First-principles data

Q: What does DFT (PBEsol) give for Re substituting for Ti in A15 Ti3Ir (Pm-3n) (1 in 24)?
A: The ΔE_sub is -0.4 eV.

Q: What does r2SCAN+D3(BJ) give for Te-site I (site 1 of 2) in ordered HgS0.4Te0.6 (No. 22) (substitution level 1/9)?
A: The ΔE_sub is 0.0 eV.

Task: estimate the optPBE-vdW result for Ca2 Li1 O6 Ru1 (No. 14).
Answer: DOS near E_F (about ±0.4 eV) 0.456 states/eV per atom, spin polarization around the Fermi energy 37.47 % and max. atomic spin moment m_s 0.583 μB

Task: estimate the r2SCAN meta-GGA result for a neutral vacant P site (next to 1 Ag, 2 Hg and 1 P) in Ag5 Cl5 Hg4 P8 (No. 12) (44-atom cell, μ_i = μ_i(pure element)).
Answer: E_form 2.6 eV

Task: estimate the HSE06 hybrid DFT result for Ni1 Pt2 Y3 (No. 123).
Answer: ΔH_f -1.0 eV per atom

Task: estimate the r2SCAN meta-GGA result for a neutral vacant Ge site in tantalum digermanide (No. 153) (27-atom supercell, Ge-rich conditions).
Answer: E_form 1.1 eV

Task: estimate the r2SCAN+SOC result for a Hf3 Zn2(110) slab (No. 123) (slab thickness = 6.8 Å).
Answer: computed band-gap energy 0.0 eV

Q: What does PET-OMat-S (machine-learned potential) give for Cu1 In1 Y1 (No. 189)?
A: The cell volume per atom is 21 A^3/atom.